{"formula": "Si dangling-bond defect of the N_2O≡Si type near the interface of Si2N2O on Si(001)", "case": "3.4 Å into the amorphous Si2N2O from interface 2, total charge +1, reaction: Si-H + H on an anion → bare Si + H2", "xc": "r²SCAN + harmonic transition-state theory", "remark": "one path at one site in one model; the bonds that change differ from those named; the reactants have a lower arrangement; only H's modes are counted, with one too many at the saddle; no tunnelling; not checked against measurements", "H/D KIE for the forward step at 125 °C": 2.5, "H/D KIE for the forward step at 400 °C": 1.6}
{"formula": "breaking of the In-P bond in a cluster model of InP, In(OH)2(H2O)-PH2, on reaction with H2SO4 in the aqueous phase", "case": "3 further explicit waters, etchant at 1 mol/L, its parts already together, an alternative to the lowest path found, a path on which the metal first binds the new group", "xc": "ωB97M-V/C-PCM//B3LYP-D4", "remark": "this method missed its lab check; the metal has fewer neighbors than in many solids, so may react far more easily than its film; the metal may hold too few waters; ωB97M-V's barriers on metals are below measured ones", "free energy of activation ΔG_act (25 °C, max. rise from reactants or any prior minimum) [kJ/mol]": 103.4}
{"formula": "F-modified Si(100) (10.2 F atoms/nm² added to the clean p(2×2) buckled-dimer surface)", "case": "recoil ejection of SiF2 from the surface, kick along the outward normal to the group SiF2 as a whole, which has 2 Si-Si bonds to the surface and whose Si lies 1.49 Å below the highest atom, 1.18 nm² cell at 0 K, one trajectory after a recoil of 5.413 eV", "xc": "r²SCAN molecular dynamics", "potential energy change ΔV at 244.73 fs along the trajectory [eV]": 3.90}
{"formula": "aqueous conversion of [Zr(CO3)(OH)2(H2O)3] (pentagonal bipyramidal, singlet, ligand bound by 2 O) to [Zr(CO3)(OH)2(H2O)2] (trigonal prismatic, singlet, ligand bound by 2 O)", "case": "balanced by liquid water; ligand, in any protonation state: carbonate", "xc": "r²SCAN-D4/SMD//B3LYP-D4 with no outer waters", "remark": "not checked against measurements", "standard Gibbs free energy change at 25 °C [kJ/mol]": 20.0}